Computed values

formula & symmetry & system & method & remark & result \\
\hline
TaVO5 & No. 10 & P = 10 GPa & HSE06 & - & theoretical smallest direct gap 2.190 eV \\
NbZr2MoB8 & No. 47 & - & WC & - & density of states within about 0.4 eV of the Fermi level 0.294 states/eV per atom \\
HfZr2SiO8 & No. 21 & - & mBJ & doubtful & hole mass (harmonic mean over directions) 3.528 m_e \\
BAlSb2 & No. 160 & - & PBE+D3(BJ) & - & density of states within about 0.2 eV of the Fermi level 0.058 states/eV per atom \\
ordered Sc0.5In0.5N & No. 166 & (10-10) in-plane biaxial strain of +1% & PBEsol & - & theoretical smallest direct gap 2.364 eV \\
NbW2 & No. 139 & (001) plane strained biaxially by +1.6%, remaining dimensions unchanged & PET-MAD-S 1.6 (machine-learned potential) & - & energy relative to the unstrained cell 11.65 meV/atom; mean in-plane stress, positive in tension 6.825 GPa \\
ordered Mg0.5Cd0.25Hg0.25Te & No. 8 & (010) plane strained biaxially by +2%, remaining dimensions unchanged & GLLB-SC & - & hole mass (harmonic mean over directions) 0.302 m_e \\
LaScAl2O6 & No. 121 & - & r2SCAN+rVV10 & - & hole mass (harmonic mean over directions) 1.074 m_e \\